{"formula": "BeZnCd2SeTe3", "sg": "Cm", "xc": "HISS", "compression modulus [GPa]": 51}
{"formula": "NaO2Cl", "sg": "C2/c", "case": "(110)-oriented surface, film 12.9 angstroms in thickness", "xc": "HSE06", "valence band maximum below the vacuum level [eV]": 5.71}
{"formula": "Ba2Pt2Ga2SnPbGe2", "sg": "C2", "xc": "r2SCAN", "enthalpy of formation [eV/atom]": -0.68}
{"formula": "Ba3Zn4Ge2", "sg": "C2/m", "case": "(110)-oriented surface, film 8.2 angstroms in thickness", "xc": "PET-MAD-S 1.6 (machine-learned potential)", "γ_surf [J m⁻²]": 0.77}
{"formula": "Fe9Al15O32", "sg": "C2/m", "xc": "r2SCAN+rVV10", "remark": "not the ground state", "DOS near E_F (about ±0.4 eV) [states/eV per atom]": 0.209, "spin polarization near the Fermi level [%]": -99.99, "largest on-site spin moment [Bohr magnetons]": 3.647}
{"formula": "Ti3IrRhIn3", "sg": "P-6", "case": "neutral point defect Rh_In, supercell of 24 atoms", "xc": "r2SCAN", "mean outward displacement of first-shell atoms from the defect site [angstrom]": -0.080, "greatest distance moved by any host atom [angstrom]": 0.160}
{"formula": "Rh2O3(II)-type Fe2O3", "case": "(100)-oriented surface, film 13.8 angstroms in thickness", "xc": "HSE06", "net magnetization [μB per atom]": 2.00}
{"formula": "TiVO4", "sg": "Pnc2", "case": "neutral O vacancy (next to 1 Ti and 2 V), 24-atom cell, from the pure elements", "xc": "r2SCAN", "formation enthalpy [eV]": 4.00}
{"formula": "Ti2TaRu4Al", "sg": "R3m", "case": "neutral Ti-on-Al antisite, 32-atom cell", "xc": "PBEsol", "DOS near E_F (about ±0.4 eV) [states/eV per atom]": 0.264}
{"formula": "Ruddlesden-Popper Ba2SnO4", "sg": "I4/mmm", "xc": "HSE06", "theoretical maximum gap around the Fermi energy [eV]": 4.449, "theoretical gap between the highest occupied and lowest unoccupied levels [eV]": 4.449}
{"formula": "In8TeS2Se5", "sg": "P3m1", "case": "neutral point defect V_Se (site 5 of 5), supercell of 48 atoms", "xc": "rVV10", "theoretical maximum gap around the Fermi energy [eV]": 0.292, "theoretical gap between the highest occupied and lowest unoccupied levels [eV]": 0.292}
{"formula": "Sc4Pt2CuZn", "case": "thin film exposing the (11-20) face, thickness ≈ 9 Å, indexed as {110} in the underlying cubic cell, Au substituted for the outermost Cu", "xc": "MVS", "DOS near E_F (about ±0.2 eV) [states/eV per atom]": 0.711}
{"formula": "MgCu5", "sg": "F-43m", "case": "Pb substituting for Mg, 1 in 4", "xc": "r2SCAN", "DOS near E_F (about ±0.4 eV) [states/eV per atom]": 0.329}
{"formula": "In2SnMoO8", "sg": "Cmmm", "case": "(010)-oriented surface, film 10.4 angstroms in thickness", "xc": "HSE12", "valence band maximum below the vacuum level [eV]": 8.33}
{"formula": "PtIn5", "sg": "Fmmm", "case": "Zn substituting for In (site 2 of 3), 1 in 20", "xc": "AM05", "DOS near E_F (about ±0.4 eV) [states/eV per atom]": 0.272}
{"formula": "CaNiGa2", "sg": "Cmcm", "case": "(001) surface, 17.2 Å film", "xc": "HSE06", "theoretical band gap [eV]": 0.00}